Calculated properties

| compound | space group | system | functional | remark | result |
|---|---|---|---|---|---|
| a-InGaZnO$_{4}$ at a low density of 4.75 g/cm³ | - | O atom (of those within 4 Å) whose 1s level changes most at an O vacancy (charge 0) | HSE06 ΔSCF on r2SCAN geometries | not checked against measurements; a learned potential made the glass; some sites aren't minima in HSE06; some sites include a lasting rearrangement of the glass | average O 1s binding energy shift of the 6 O atoms coordinated by 1 In, 1 Ga and 1 Zn, with respect to the O average in the defect-free film -0.34 eV |
| α-quartz silicon dioxide | P3$_{2}$21 | germanium–germanium complex (Ge$_\text{Si}$–Ge$_\text{Si}$), charge 0, atom: O with 2 Ge at 1.74 Å, 1.7 Å from the defect | HSE06 ΔSCF on r2SCAN geometries | such values missed their lab check | O 1s binding energy shift with respect to the pristine bulk -0.25 eV |